{"formula": "gas-phase reaction PtCl2 → PtCl + Cl", "xc": "RPBE//PBE0-D3(BJ)", "remark": "not checked against measurements; spin-orbit coupling is treated only roughly", "ΔH_rxn at 298 K [kJ mol⁻¹]": 340.9}
{"formula": "gas-phase reaction Hf(CH3)2Cp2 + SiH(OSiH3)3 → Hf(Si(OSiH3)3)(CH3)Cp2 + CH4", "case": "second reactant: a molecular model of a hydride; surface modeled: silica", "xc": "PW6B95-D3(BJ)//ωB97X-D3(BJ)", "remark": "not checked against measurements", "heat of reaction ΔH at 298 K [kJ mol⁻¹]": -44.1}
{"formula": "gas-phase reaction MoO2Br2 + cyclo[OSiH2OSiH2] → MoO2(OSiH2OSiH2Br)Br", "case": "second reactant: a molecular model of a siloxane ring of two Si; surface modeled: silica", "xc": "PBE0-D3(BJ)//ωB97X-D3(BJ)", "remark": "not checked against measurements", "heat of reaction ΔH at 298 K [kJ mol⁻¹]": -115.3}
{"formula": "gas-phase reaction CH2CHNCH2 → CH2CH + CH2N", "xc": "r2SCAN+rVV10//PBE0-D3(BJ)", "remark": "not checked against measurements", "ΔH_rxn at 298 K [kJ mol⁻¹]": 343.8}
{"formula": "bimolecular gas-phase abstraction step SiH₃ + WCl₆ → SiH₃Cl + WCl₅", "xc": "PW6B95-D3(BJ)//ωB97X-D3(BJ)", "remark": "the same calculation in ωB97M-V missed its lab check on transition metals' reaction enthalpies; strong spin-orbit coupling is left out", "heat of reaction ΔH at 298 K [kJ mol⁻¹]": -233.9}
{"formula": "the gas-phase reaction Ge(NHMe)4 → GeH(NHMe)3 + HN=CH2", "xc": "CCSD(T)//PBE0-D3(BJ)", "remark": "not checked against measurements", "heat of reaction at 298 K (ΔH, negative if exothermic) [kJ mol⁻¹]": 126.4}
{"formula": "the gas-phase addition RuO4 + CH3OH → RuO2(OHCH2O)(OH)", "xc": "PBE0-D3(BJ)//ωB97X-D3(BJ)", "remark": "not checked against measurements", "heat of reaction ΔH at 298 K [kJ mol⁻¹]": -206.5}
{"formula": "vapor-phase conversion of SnCl₄ and Zn(C₂H₅)₂ into Sn(C₂H₅)Cl₃ and Zn(C₂H₅)Cl by exchange of ligands", "xc": "r2SCAN-D4//ωB97X-D3(BJ)", "remark": "not checked against measurements", "heat of reaction ΔH at 298 K [kJ mol⁻¹]": -104.9}
{"formula": "gas-phase reaction Nb((CH3)3CN)(N(CH3)2)3 → Nb((CH3)3CN)(N(CH3)2)2 + N(CH3)2", "xc": "r2SCAN-D4//PBE0-D3(BJ)", "remark": "not checked against measurements", "ΔH_rxn at 298 K [kJ mol⁻¹]": 324.6}
{"formula": "the gas-phase reaction SiI3OCH(CH3)2 → CH3CHCH2 + SiI3OH", "xc": "rev-vdW-DF2//PBE0-D3(BJ)", "remark": "not checked against measurements", "ΔH_rxn at 298 K [kJ mol⁻¹]": 70.6}
{"formula": "gas-phase protolysis Rh(acac)3 + HI → Rh(acac)2I + Hacac", "case": "Hacac: acetylacetone (enol), acac: acetylacetonate", "xc": "PW6B95-D3(BJ)//ωB97X-D3(BJ)", "remark": "the same calculation in ωB97M-V missed its lab check on transition metals' reaction enthalpies", "heat of reaction ΔH at 298 K [kJ mol⁻¹]": 17.2}
{"formula": "the gas-phase reaction Se(OEt)2 → SeH(OEt) + MeCHO", "xc": "r2SCAN-D4//PBE0-D3(BJ)", "remark": "not checked against measurements", "heat of reaction at 298 K (ΔH, negative if exothermic) [kJ mol⁻¹]": 22.0}
{"formula": "gas-phase reaction BH2(OtBu) → BH2(OH) + Me2C=CH2", "xc": "PBE0-D3(BJ)", "remark": "not checked against measurements", "heat of reaction at 298 K (ΔH, negative if exothermic) [kJ mol⁻¹]": 68.0, "entropy of reaction, ΔS_rxn (T = 298 K, P = 1 bar) [J/(mol K)]": 173}
{"formula": "gas-phase reaction Ru(hfac)2(CO)2 + H2 → RuH(hfac)(CO)2 + Hhfac", "case": "hfac: hexafluoroacetylacetonato", "xc": "PBE0-D3(BJ)", "remark": "not checked against measurements", "heat of reaction at 298 K (ΔH, negative if exothermic) [kJ mol⁻¹]": 55.2, "entropy of reaction, ΔS_rxn (T = 298 K, P = 1 bar) [J/(mol K)]": 97}
{"formula": "exchange reaction Ir(acac)(CO)₂ (g) + BCl₃ (g) → IrCl(CO)₂ (g) + BCl₂OC(CH₃)(CHC(CH₃)(O)) (g)", "case": "acac: acetylacetonate", "xc": "PW6B95-D3(BJ)//ωB97X-D3(BJ)", "remark": "not checked against measurements", "heat of reaction ΔH at 298 K [kJ mol⁻¹]": -10.9}
{"formula": "gas-phase reaction MoEt6 → MoHEt5 + C2H4", "xc": "ωB97M(2)//PBE0-D3(BJ)", "remark": "not checked against measurements", "heat of reaction at 298 K (ΔH, negative if exothermic) [kJ mol⁻¹]": 59.0}
{"formula": "the gas-phase reaction SiH3(CH2tBu) → SiH2 + neopentane", "xc": "PBE0-D3(BJ)", "heat of reaction at 298 K (ΔH, negative if exothermic) [kJ mol⁻¹]": 229.0, "entropy of reaction, ΔS_rxn (T = 298 K, P = 1 bar) [J/(mol K)]": 137}
{"formula": "gas-phase reaction Al(CH3)BrCl → AlBrCl + CH3", "xc": "RPBE//PBE0-D3(BJ)", "remark": "not checked against measurements", "ΔH_rxn at 298 K [kJ mol⁻¹]": 304.3}
{"formula": "homogeneous gas-phase silylation step SiH₃N(CH₃)₂ + Si₂H₆ → CH₃N(CH₃)SiH₂SiH₃ + SiH₄", "xc": "PW6B95-D3(BJ)//ωB97X-D3(BJ)", "remark": "not checked against measurements", "heat of reaction ΔH at 298 K [kJ mol⁻¹]": 3.2}
{"formula": "gas-phase ligand exchange Cu(iPr-amd) + AlH(CH3)2 → CuH + Al(iPr-amd)(CH3)2", "case": "iPr-amd: N,N'-diisopropylacetamidinate", "xc": "PW6B95-D3(BJ)//ωB97X-D3(BJ)", "remark": "not checked against measurements", "heat of reaction ΔH at 298 K [kJ mol⁻¹]": -149.1}
{"formula": "gas-phase reaction Al(CH3CH(CH2)CH3)2Cp → Al(CH3CH(CH2)CH3)2 + Cp", "xc": "ωB97M-V//PBE0-D3(BJ)", "remark": "not checked against measurements", "ΔH_rxn at 298 K [kJ mol⁻¹]": 354.4}
{"formula": "gas-phase reaction N2 → 2 N", "xc": "ωB97M(2)//PBE0-D3(BJ)", "remark": "not checked against measurements", "ΔH_rxn at 298 K [kJ mol⁻¹]": 934.4}
{"formula": "gas-phase reaction vtms → Si(CH3)3 + CH2CH", "case": "vtms: vinyltrimethylsilane, SiC5H12", "xc": "r2SCAN+rVV10//PBE0-D3(BJ)", "remark": "not checked against measurements", "ΔH_rxn at 298 K [kJ mol⁻¹]": 387.5}
{"formula": "gas-phase reaction MoH2Cp2 + SiH3OSiOSiH3 → MoH(SiH(OSiH3)2)Cp2", "case": "second reactant: a molecular model of a twofold Si, which is a silylene; surface modeled: silica", "xc": "r2SCAN-D4//ωB97X-D3(BJ)", "remark": "not checked against measurements", "heat of reaction ΔH at 298 K [kJ mol⁻¹]": -198.4}